Calculated properties

PBEsol+D3(BJ) run on AcScTeO6 (P312), -2% axial strain in the [0001] direction (remark: without LO-TO splitting) finished: highest Γ-point phonon frequency = 691 cm^-1
DD-r2SCANH+SOC run on InGa3Te2Se2 (R3m), under biaxial strain of +1% in the (0001) plane finished: calculated bandgap = 0.86 eV
DFT (r2SCAN) run on Zr2CN (I41/amd), fixed Ti2CN cell finished: room-temperature resistivity = 6.3 μΩ cm
BLYP run on Co2HfSi2 (I4/mmm), under biaxial strain of +3% in the (100) plane finished: volume = 14.4 A^3/atom
TM run on Cs2TaOCl5 (I4mm) finished: E_form = -2.04 eV/atom
PET-OMAD-S (machine-learned potential) run on TiWVC3 (P3m1), under biaxial strain of +1% in the (10-10) plane finished: E_strained − E_unstrained = 2.841 meV atom⁻¹, half-trace of the in-plane stress tensor (compression negative) = 4.809 GPa
r2SCAN+D3(BJ)+SOC run on Ti6Zn2AlIn3 (I4mm) finished: calculated bandgap = 0.00 eV
PET-OMat-S (machine-learned potential) run on Al3PAsSb (P3m1), under biaxial strain of +1.6% in the (11-20) plane finished: E_strained − E_unstrained = 5.127 meV atom⁻¹, half-trace of the in-plane stress tensor (compression negative) = 2.045 GPa